Calculated properties

Q: What does SOGGA give for CaAg6Ge2 (space group P4/mmm)?
A: The electronic density of states near the Fermi level (within about 0.2 eV) is 0.273 states/eV per atom.

Task: estimate the WC result for Cd4STe3 (space group P3m1).
Answer: calculated minimum direct energy gap 0.189 eV

Q: What does rev-vdW-DF2 give for V2SnS4Se2 (space group P3m1)?
A: The electronic density of states near the Fermi level (within about 0.2 eV) is 0.700 states/eV per atom, the degree of spin polarisation around E_F is -27.57 % and the maximum local spin moment is 0.685 μB.

Task: estimate the r2SCAN meta-GGA result for Sc6IrCo5 (space group Cmmm) (uniaxially strained by +1.5% along [001]) (remark: doubtful).
Answer: strain energy E_s 1.890 meV/atom and uniaxial stress (tension positive) 2.547 GPa